Calculated properties

Compound	Symmetry	Case	Functional	Remark	Result
CaO2	Pna21	(010) surface, 3.6 Å film	N12-SX	-	electron affinity 1.5 eV
Na₂RbCsS₂	#99	V_Na (q = 0) defect, 48-atom cell	N12	doubtful: the moment doesn't fit the electron count, so bands are partly filled on this k-mesh	total spin moment ms of the cell 0.502 Bohr magnetons; maximum local spin moment 0.055 Bohr magnetons
Cd₃S₂Te	#8	V_Te (q = 0) defect (site 2 of 2), 36-atom cell	hybrid DFT (HSE06)	-	calculated largest energy gap near the Fermi level 1.559 eV; calculated energy gap between occupied and unoccupied states 1.559 eV
TiV2	I4/mmm	(110) surface, 4.3 Å film	DFT (r2SCAN)	-	surface energy per unit area 2.3 J m⁻²
AuK₂I₃Br₂	#2	-	DFT (r2SCAN)	doubtful	average electron effective mass 0.13 m₀
Al₅Cu₂Ni₂Ru	#38	-	DFT (r2SCAN)	-	average volume per atom 12 Å^3/atom
paramontroseite vanadium dioxide	-	-	r2SCAN+D3(BJ)-ATM	-	density of electronic states g(E) within roughly 0.4 eV on either side of the Fermi level 0.405 states/eV per atom; spin polarization near the Fermi level 99.91 %; maximum local spin moment 0.913 Bohr magnetons
AlFeGe(001) slab	#129	21.9 Å film	rev-vdW-DF2	-	work function 4.2 eV
Ca3MgIn12	P4/mmm	neutral He interstitial, 32-atom cell, from the pure elements	DFT (r2SCAN)	doubtful	formation energy 1.9 eV
Pt₃RhNb(001) slab	#63	5.8 Å film	PET-OMat-S (machine-learned potential)	-	surface energy per unit area 2.3 J m⁻²
Sn₄AgMg₅	#123	-	DFT (r2SCAN)	-	cell parameter a 3.357 Å; c lattice constant 19.90 Å; crystal density 5.213 g cm⁻³; avg. NN distance rNN 3.070 Å; shortest interatomic distance 2.865 Å
Al₃PdZr₂(101̄0) slab	#194	9.2 Å film	DFT (r2SCAN)	-	work function 3.7 eV
CoFe₄(101̄0) slab	#164	8.4 Å film	MEAM (force field)	-	surface energy per unit area 2.1 J m⁻²
Zr₃Hf₃C₂N₄	#156	V_Zr (q = 0) defect (site 3 of 3), 36-atom cell, from the pure elements	DFT (PBEsol)	-	formation energy 5.5 eV
Sc3GeN2	P63/mmc	neutral N interstitial, 36-atom cell, from the pure elements	MS-B86bl	doubtful: it includes the strain energy of another functional's geometry	formation energy 0.5 eV
MoAg₂Br₆	-	Ag_Mo (q = 0) defect in a sheet, 36-atom cell	DFT (PBEsol)	-	density of electronic states g(E) within roughly 0.4 eV on either side of the Fermi level 0.657 states/eV per atom; spin polarization near the Fermi level 42.43 %; total spin moment ms of the cell 3.013 Bohr magnetons; maximum local spin moment 1.460 Bohr magnetons